DFT results

At the r2SCAN level, Pa3Si in Pm-3n, no. 223 shows a shear modulus of 24 GPa and a Young's modulus E of 65 GPa.

According to r2SCAN+U, the (011) surface of NaFe2SbO6 in Pbcm has a surface energy σ of 1.0 J m-2.

At the r2SCAN+U level, TiNi2BaO6 in Cm, no. 8 shows a crystal density of 5.71 g/cm^3, a ΔE vs. competing phases of 39 meV atom⁻¹ and an electronic DOS g(E_F) of 0.10 per eV per atom.

At the r2SCAN level, the (100) surface of NaOH in Pbcm shows a surface energy σ of 0.2 J m-2.

At the r2SCAN+rVV10 level, Zr2CrAsSe4 in P3m1, no. 156 shows a cell volume per atom of 24 A^3/atom.

At the r2SCAN level, Ni6Pd8In in Fmmm (remark: the magnetic order is undecided) shows a maximum local magnetic moment of 0.88 μ_B, a net magnetization of 0.34 T, a magnitude of the spin polarization at the Fermi level of 43 % and a FM stabilisation energy against the most favourable competing order of 3 meV per magnetic atom.

At the r2SCAN level, V3Rh2 in I4/mmm shows a B_0 of 190 GPa.

According to r2SCAN+rVV10, Mn2Sc2S5 in C2/m has a theoretical lowest direct bandgap of 1.35 eV.

At the r2SCAN+rVV10 level, the (104) surface of AgHg2InTe4 in I-42m shows a surface energy σ of 0.3 J m-2.

At the r2SCAN+U level, Mn3Na4SiO7 in P3, no. 143 shows an energy lowering from the trial's own spin structure to the most stable one found, whether collinear or non-collinear of 11.1 meV per magnetic atom, a non-collinear energy gain ΔE at fixed cell and atomic positions of 14.1 meV per magnetic atom, an angle between the nearest non-collinear spins of 120 degrees, a stabilisation energy of non-collinear magnetic order with respect to the lowest-energy collinear order of 11.1 meV per magnetic atom, an energy gain of noncoplanar order over the lowest coplanar or collinear state of 0.0 meV per magnetic atom and a ΔE = E(FM) − E(lowest order, noncollinear included) of 114 meV per magnetic atom.

According to r2SCAN+rVV10, WNb4Ta18CrS16 in Pm, no. 6 has a shear modulus of 71 GPa and a Young's modulus E of 179 GPa.

According to r2SCAN, MnCo2B in Cm has a maximum local magnetic moment of 3.38 μ_B, a net magnetization of 0.00 T, a magnitude of the spin polarization at the Fermi level of 0.00 % and a FM stabilisation energy against the most favourable competing order of -30 meV per magnetic atom.

According to r2SCAN, Pd2Rh in P4/nmm, no. 129 has an E_f of 0.0 eV per atom.

According to r2SCAN+DMFT at 600 K with a fixed double counting, paramagnetic, PtRh5CrMo in Amm2, no. 38 (double counting: fixed, bands: r2scan, kelvin: 600) has an E_g (DMFT, paramagnetic) of 0.0 eV, a local magnetic moment at long times in dynamical mean-field theory of 1.65 μ_B and a DMFT instantaneous local magnetic moment of 2.66 μ_B.

According to PBEsol, the (01-12) Cr2NbC2 surface in P-3m1, no. 164 (spin-restricted) has a work function φ of 4.2 eV.

According to r2SCAN, GaFeMg in Cmcm, no. 63 has a cell volume per atom of 15 A^3/atom.